Computed values

DFT-HSE06 run on CdGeN2 (Pna21), (010) surface, 10.3 Å film finished: valence band maximum below the vacuum level = 6.3 eV
DFT-r2SCAN run on Ag2CdSnSe4 (Pm, No. 6), Zn_Cd, site fraction 1/4 finished: lattice parameter a = 7.035 Å, unit-cell parameter b = 4.189 Å, c lattice constant = 7.545 Å, average distance from the impurity site to the 4 nearest atoms = 2.453 Å, relative change in volume per atom = -1.691 %
r2SCAN+SOC run on Pt (Fm-3m), (311) surface, 9.5 Å film finished: WF = 5.6 eV; vs measured: Pt (Fm-3m): work function 5.3 eV (electrode metal)
PET-MAD-S 1.6 (machine-learned potential) run on NaCaTa2N4 (P2/m, No. 10) finished: volume per atom = 12 Å³ per atom
DFT-r2SCAN run on ScPt2Si2 (P4/nmm), (100) surface, 9.7 Å film finished: surface energy σ = 1.6 J/m²
DFT-PBEsol run on BaCaCoN2 (C2/m, No. 12), S_N (5-fold site), 12.5% S doping finished: DOS within ~0.4 eV of EF = 0.553 states/eV per atom, electron spin polarization in an energy window around EF = -33.12 %, net spin magnetisation per cell = 3.809 μ_B, maximum atom-resolved spin moment = 0.811 μ_B
DFT-PBEsol run on Ti3Ga (Pmmn, No. 59), (100) surface plane, film 6.9 angstroms in thickness finished: DOS within ~0.2 eV of EF = 1.400 states/eV per atom
PBEsol+D3(BJ)-ATM run on U2N2Te (I4/mmm, No. 139), (101) surface plane, film 11.0 angstroms in thickness finished: surface energy σ = 1.9 J/m²